Simulation summary

With r2SCAN ΔSCF on r2SCAN+rVV10 geometries, we obtain for a C atom (in C2H6B; bonded to 3 H and B; one of 2 alike) of reacted BMe3 (split into C2H6B (on Si) and CH3 (on Si)) on bare Si(100) slab with p(2×2) dimer buckling (coverage = 0.85/nm2) (remark: its lab check passed, but had no case like this; other products may be lower) a C 1s core ionization energy (relative to the vacuum level of the surface with no adsorbate, calibrated using one experimental peak) of 289.24 eV.

Calculations on an Mo atom occupying an Ta site in amorphous TaN (averaged over sites) with DFT (r2SCAN) (remark: not checked against measurements; a learned potential made the glass; other atoms move most in some hops; some hops don't start from their lowest state; the electronic state varies in some hops; sites were chosen for an easy hop of the host's atom) yield a migration energy for exchange with a neighbouring Ta vacancy of 1.09 eV.

With B2GP-PLYP-D3(BJ)//ωB97X-D3(BJ), we obtain for the dissociation of an isolated SbH2(SH) molecule into SbH(SH) and H⁻ upon capture of a free electron (remark: not checked against measurements) a thermochemical threshold E_th(0 K) of 2.06 eV.

With LAK on r2SCAN geometries, we obtain for an O atom (bonded to 1 In and 3 Ga at 1.82 to 2.50 Å) in amorphous 1:1:2 indium-gallium-zinc oxide (pristine, quenched model 4) (remark: such values missed their lab check; a learned potential made the glass) a ¹⁷O quadrupole coupling C_Q (eQV_zz/h) of -3.18 MHz.

With r2SCAN with semicore states, we obtain for an In atom (bonded to 5 O at 2.08 to 2.20 Å) in amorphous In-Ga-Zn oxide (In:Ga:Zn = 2:3:1) (defect-free, quenched sample 1) (remark: such values missed their lab check, which had only other elements; a learned potential made the glass) a C_Q(¹¹⁵In) of 185 MHz.

Calculations on the H-elimination step cyclo[C(CH3)CH2CH2CH2CH]* → cyclo[C(CH3)CH2CH2CHCH]* + H* on an Ir(211) slab with rev-vdW-DF2 (remark: this method missed its lab check) yield an E_a from the adsorbed reactant of 0.26 eV and a transition-state energy referenced to the vapor-phase reactant of -1.98 eV.

With ωB97M-V without VV10//ωB97X-D3(BJ), we obtain for gaseous GeF2(NH2)2 (name: diaminodifluorogermane) a permanent dipole moment (PDM) of 2.47 D.

With DFT (r2SCAN), we obtain for a Zn atom (bonded to 5 O; to 4 O without the defect; 2.46 Å from the defect) at interstitial H (charge +1; as a hydroxyl; nearest metals Zn at 2.5 Å, Zn at 2.5 Å, In at 2.5 Å, Ga at 2.8 Å and Ga at 2.8 Å) in amorphous In-Ga-Zn oxide (In:Ga:Zn = 4:2:3) (remark: not checked against measurements; a learned potential made the glass; without the cell's charged background, about 0.2 eV higher per unit of positive charge; with the core hole its sign may differ) an initial-state contribution to the Zn 1s binding energy shift from the average over Zn atoms in the defect-free film of 0.09 eV and a Zn 1s binding energy shift in the initial-state approximation, relative to the same atom without the defect of 0.18 eV.

Calculations on interstitial Cr in β-MoSi2 in P6222 with hybrid DFT (HSE06) (remark: a lower state may be missing; a further charge may be stable; this method missed its lab check) yield a lowest thermodynamically stable charge state of -2 e.

Calculations on a peroxide center from intrinsic hole trapping (q = +2) in amorphous indium-gallium-zinc oxide with a metal atom ratio of 2:1:3 (on atoms within a few Å of an O site at the top of the valence band, originally bonded to Zn at 2.00 Å, Zn at 2.00 Å, Zn at 2.05 Å, In at 2.14 Å, Fermi level at the conduction band minimum, against the perfect film) with DD-PBE0 (remark: a learned potential made the glass; not checked against measurements, and a related check on crystals missed; one site in one model) yield a defect formation energy, q = +2 of 3.53 eV.

With r2SCAN+rVV10, we obtain for perovskite CaTiO3 with 1 La for Ca and 1 Ga for Ti in 8 formula units (one quasi-random cell, stress-free, space group P1) (remark: not checked against measurements) an avg. bond distance for Ga of 1.979 angstrom, a shortest Ga bond length of 1.966 angstrom, a Ga-site ECoN of 6, a maximum displacement of gallium atoms from their ideal sites of 0.03 angstrom and a maximum displacement of oxygen atoms from their ideal sites of 0.48 angstrom.

Calculations on an O atom (neighbours Zn at 1.94 Å (which has 4 O), Zn at 1.96 Å (4 O), In at 2.00 Å (4 O); 3.72 Å from the defect) at an O vacancy (charge 0; the missing O was bonded to 1 In, 1 Ga and 1 Zn; nearest metals Zn at 1.7 Å, In at 1.7 Å, Ga at 2.8 Å, In at 3.1 Å and Ga at 3.3 Å) in low-density a-InGaZnO4 model with ρ = 5.24 g·cm⁻³ with r2SCAN with a full core hole (remark: such values missed their lab check; a learned potential made the glass) yield a change in oxygen K-edge X-ray absorption onset energy from that of the same atom without the defect of -0.59 eV and an O K-edge absorption centroid shift relative to the same atom without the defect of 0.21 eV.

Calculations on the reaction SiHI3* → SiHI2* + I* on Si-terminated NiSi2(111) with harmonic transition-state theory on RPBE//rev-vdW-DF2 (remark: the saddle is mainly another motion than the bond's breaking; the reactant is unbound in this method, so this means little) yield a log10(k_f/s⁻¹) at 200 °C of 8.3, a log10(k_f/s⁻¹) at 300 °C of 9.1 and a log10(k_f/s⁻¹) at 400 °C of 9.6.

Calculations on a C atom (in C6H5S; bonded to 2 C and S, and to Ru of the surface) of reacted PhSH (split into C6H5S (on Ru) and H (on Ru)) on clean Ru(0001) (coverage = 0.99/nm2) with RPBE ΔSCF on r2SCAN+rVV10 geometries (remark: its lab check passed, but had no case like this; other products may be lower) yield a C 1s BE (vs. E_F, one-point calibration to experiment) of 284.66 eV.

With DFT (r2SCAN), we obtain for an O atom (bonded to 3 Ga; 3.25 Å from the defect) at an O vacancy (charge +2; the missing O was bonded to 1 In and 2 Ga; nearest metals Ga at 2.4 Å, In at 2.5 Å, Ga at 2.9 Å, Ga at 2.9 Å and Ga at 3.3 Å) in amorphous 1:4:1 indium-gallium-zinc oxide (remark: such values missed their lab check; a learned potential made the glass) a ¹⁷O quadrupole coupling C_Q (eQV_zz/h) of 4.58 MHz and an asymmetry η_Q of the quadrupole coupling tensor of 0.41.

Calculations on wurtzite AlN with Zn on 12.5% of the cation sites and compensating vacancies on 4.17% of the N sites (stress-free, one quasi-random Al42Zn6N46 cell) with hybrid DFT (HSE06) (remark: the same calculation in r2SCAN+rVV10 missed its lab check) yield an ordinary component of the high-frequency dielectric tensor, E ⊥ c of 4.28 and an ε∞ (E ∥ c) of 4.49.